When HfHgCl6 in R-3 is calculated with HSE, the calculated band gap E_g is 3.4 eV.
We ran PBEsol+DMFT on PdPtTe3Se in Cm and found that its calculated band gap E_g is 0.0 eV.
We ran DFT-LDA on YClBr2 in C2/m and found that its calculated band gap E_g is 3.6 eV.
We ran HSE on CuLaMg in P4/nmm and found that its calculated band gap E_g is 0.0 eV.
When zinc-blende BP in F-43m (-2% uniaxial strain along [110]) is calculated with PBE0, the calculated band gap E_g is 2.4 eV. Experiment gives unstrained BP (F-43m) a band gap of 2.0 eV (298 K).
We ran DFT-LDA on CrNbN in P4/nmm (+1% axial strain in the [001] direction) and found that its calculated band gap E_g is 0.0 eV.
When GaAlN2 in R3m (-1% biaxial strain in the (0001) plane) is calculated with WC, the calculated band gap E_g is 2.8 eV.
We ran HSE on MgBa3O4 in Pmmm and found that its calculated band gap E_g is 3.0 eV.